First-principles data

When zinc oxide (ZnO) (P6$_{3}$/mmc, #194) is calculated with GW (G₀W₀@PBE), the calculated electronic band gap is 1.82 eV. In experiments on ZnO (wurtzite, P63mc), the band gap is 3.2 eV.
We ran GGA-PBE on ordered Hf$_{0.75}$Ti$_{0.25}$O$_{2}$ (P4/mmm, #123) and found that its formation energy is -3.28 eV/atom.
We ran GGA-PBEsol on L12 Ni$_{3}$Pt (Pm$\bar{3}$m, #221) and found that its average volume per atom is 11.7 Å3/atom.
We ran GGA-PBEsol on ordered Hf$_{0.25}$Zr$_{0.75}$O$_{2}$ (Cmmm, #65) and found that its calculated smallest direct gap is 3.357 eV.
We ran MS2 on Ti2PBr (P-6m2) and found that its calculated electronic band gap is 0.00 eV.
We ran DFT-LDA on cupric oxide (CuO) (P4$_{2}$/mmc, #131) and found that its formation energy is -0.80 eV/atom. In the lab, CuO (monoclinic, C2/c) shows a formation enthalpy of -156 kJ/mol.
When GaAl2P3 (P3m1) (-0.5% biaxial strain in the (11-20) plane) is calculated with GFN1-xTB (tight binding), the average volume per atom is 21.6 Å3/atom.
We ran GGA-PBE on the lithium indium nitride Li$_{2}$InN (Cmcm, #63) and found that its average volume per atom is 13.6 Å3/atom.
We ran rigid-ion Morse (force field) on Mg5ZnO6 (Cmmm) (at 2.5 GPa) and found that its average volume per atom is 9.3 Å3/atom.
We ran WC on AuCu$_{2}$ intermetallic (I4/mmm, #139) (+1% uniaxial strain along [110], other dimensions held) and found that its mean density of states in a window of roughly ±0.2 eV centred on E$_{F}$ is 0.303 states/eV per atom and its Fermi velocity averaged over the Fermi surface is 10.25 10⁵ m/s.
We ran HSE06@PBE on ordered Ga$_{0.125}$Al$_{0.875}$N (Pm, #6) and found that its calculated smallest direct gap is 5.201 eV.
We ran GW (G₀W₀@LDA) on galena (lead sulfide) (+3% uniaxial strain along [110]) and found that its calculated smallest direct gap is 0.855 eV. Experimentally, unstrained PbS (rocksalt, Fm-3m) has a smallest direct gap of 0.41 eV (300 K).
We ran GGA-PBE on B1 magnesium oxide (+2.4% biaxial strain in the (111) plane, other dimensions held) and found that its strain energy is 12.46 meV atom⁻¹ and its mean biaxial stress (tension positive) is 8.612 GPa.
We ran rev-vdW-DF2 on ferrous chloride (FeCl$_{2}$) (C2/m, #12) (+3% biaxial strain in the (001) plane, other dimensions held) (remark: not the ground state) and found that its average nearest-neighbor distance ⟨d$_{NN}$⟩ is 2.472 Å, its d$_{min}$(Cl–first shell) is 2.472 Å and its distance from Cl to its farthest first-shell neighbor is 2.496 Å.
When an ultrathin sheet of molybdenum diselenide (MoSe$_{2}$) is calculated with revPBE+SOC, the E$_{vac}$ − E$_{VBM}$ is 5.13 eV.
We ran GFN1-xTB (tight binding) on hcp Pd (P63/mmc) (remark: without LO-TO splitting) and found that its highest phonon wavenumber at q = 0 (without LO–TO splitting) is 182 cm-1.
We ran GGA-PBEsol on the titanium gallium nitride Ti$_{3}$GaN$_{4}$ (P3m1, #156) and found that its mean density of states in a window of roughly ±0.2 eV centred on E$_{F}$ is 0.604 states/eV per atom.
When Au$_{3}$NiSn$_{4}$ intermetallic (P2/m, #10) is calculated with GGA-PBE, the formation energy is -0.19 eV/atom.
We ran GGA-PBEsol on the manganese rhodium nickel germanide MnRhNiGe (F$\bar{4}$3m, #216) and found that its magnetic moment per atom is 1.03 Bohr magnetons per atom.
We ran MACE-MPA-0 (machine-learned potential) on the iron platinum antimonide FePtSb (P$\bar{6}$2m, #189) (at 6 GPa) and found that its average volume per atom is 16.4 Å3/atom.
We ran GGA-PBE on the palladium platinum silicide PdPtSi$_{2}$ (Pmc2$_{1}$, #26) and found that its density ρ is 9.756 g/cm3, its average nearest-neighbor distance ⟨d$_{NN}$⟩ is 2.446 Å, its unit-cell parameter a is 3.557 Å, its cell parameter along the b axis is 6.081 Å, its c lattice constant is 5.629 Å and its average of the 10 shortest interatomic distances from the Pt site is 2.690 Å.
We ran r²SCAN on PtNi3Si4 (Pm) (-0.75% biaxial strain in the (001) plane) and found that its mean density of states in a window of roughly ±0.2 eV centred on E$_{F}$ is 0.268 states/eV per atom, its strain energy is 1.521 meV atom⁻¹ and its mean biaxial stress (tension positive) is -2.491 GPa.
When the strontium titanium hafnium oxide SrTi$_{2}$HfO$_{6}$ (R32, #155) is calculated with DFT-LDA, the magnetic moment per atom is 0.09 Bohr magnetons per atom.
We ran GGA-PBE on GaAl$_{2}$BAs$_{4}$ (Pm, #6) and found that its effective mass of electrons is 0.17 m_0.